First-principles data

Hf3Nb3N4O6 in Amm2, orthorhombic was studied in r2SCAN, where its density equals 7.497 g/cm³, its mean distance to the nearest neighbour equals 2.059 Å, its lattice constant a equals 10.45 Å, its lattice constant b equals 4.018 Å, its lattice constant c equals 10.20 Å and its mean distance from the Hf site to its 6 nearest neighbours equals 2.116 Å.
Within PBEsol, HfGaB4 in Immm, orthorhombic is found to have a density of states within about 0.2 eV of the Fermi level of 0.186 states/eV per atom.
Within PBEsol, NaZnP in P-6m2 is found to have an elastic constant C13 of 5.23 GPa, an elastic constant C33 of 54.25 GPa, an elastic constant C44 of 6.71 GPa and a Poisson's ratio (Hill average) of 0.288.
Within r2SCAN, MgPbZn4Te6 in P3m1, trigonal (constrained to the MgHgZn4Te6 lattice) is found to have a theoretical band gap of 1.10 eV.